1. O-vacancy defect with NH added, near the a-HfO₂/a-In₂O₃ heterointerface, 0.0 Å deep in a-HfO₂, measured from interface 1: HISS (remark: one site in one model; a lower state of another sort isn't counted; a lower structure may be missing; the passivant doesn't stay bonded at the defect; the defect moves or rebonds away from this site; its depth differs with its charge; not checked against measurements) binding energy (positive if bound) relative to a free NH radical (Fermi level at mid-gap of amorphous In2O3) 4.55 eV
2. AlH(CH₃)₂I* → Al(CH₃)₂I* + H* on Al/Cu-terminated θ-CuAl₂(101): r2SCAN+rVV10//rev-vdW-DF2 (remark: this method puts whole depositions too far uphill; a bond is so stretched that an adsorbate may be little more than its pieces; an adsorbate has partly split) reaction energy (each species adsorbed separately) 0.05 eV
3. Ta₅₄Al₃₆N₁₀ with an amorphous structure, amorphized by a melt-quench cycle: DFT (PBEsol) (remark: a learned potential made the glass) shortest distance from N to the nearest N 2.52 Å, shortest distance from N to the nearest Al 1.90 Å, shortest distance from N to the nearest Ta 2.02 Å, shortest distance from Al to the nearest Al 2.45 Å, shortest distance from Al to the nearest Ta 2.55 Å, shortest distance from Ta to the nearest Ta 2.53 Å
4. wurtzite AlN co-doped with Mg (16.7% of cation sites) and Zr (16.7% of cation sites), Al₃₂Mg₈Zr₈N₄₈ SQS (one configuration), (0001) film strained biaxially by +1%, homogeneous +P to -P or reverse switching through the layered hexagonal structure: r2SCAN+rVV10 mean travel of the anions relative to the cations 1.038 Å, effective charge of an anion over its travel -3.02 e
5. diamond-cubic germanium (space group Fd3̄m), B(Ge)-Si(Ge) complex, at the measured lattice, charge -1, C3v symmetry, local vibrational mode: the 2nd highest of 4, 2-fold degenerate: DFT (r2SCAN) harmonic wavenumber 522 cm-1, harmonic wavenumber (64-site cell, one k-point) 537 cm-1, harmonic wavenumber (¹⁰B in place of ¹¹B at the defect's B) 546 cm-1
6. Mg diffusion along the coincidence interface of Cu(111) with Ta-terminated WC-type TaN(0001), 4:3 surface unit cells, twist angle 30°, in-plane strain in TaN of -0.6% and -0.6%: DFT (PBEsol) (remark: the same calculation in r2SCAN missed its lab check; an idealized interface) energy of the substitutional Mg above the most stable state of Mg there 0.00 eV, energy of the pair of substitutional Mg and a vacancy on Cu sites above the most stable state of Mg there 0.37 eV
7. bare Ir(111), surface Ir atom (bonded to 9 Ir, and to 2 O of the adsorbate; 0.1 Å above the adsorbate-free surface's top heavy atom) beside the adsorbed product of the step O2 → O* + O* (O2 dissociates at its O-O bond), coverage 0.98 per nm²: r2SCAN+rVV10 (remark: the product may have lower forms) shortest bond length Ir-Ir 2.71 Å, longest bond length Ir-Ir 2.84 Å, bond length Ir-O (to the adsorbate) 2.06 Å
8. (100) LiF, reaction Li* + F* + H2O(g) → Li vacancy + Li(OH)(g) + HF(g) at a top Li atom (originally bonded to 5 F), 1.18 nm² surface cell: ωB97M-V//r2SCAN+rVV10 (remark: r2SCAN+rVV10 missed its lab check on which materials etch) overall reaction energy per atom removed 4.82 eV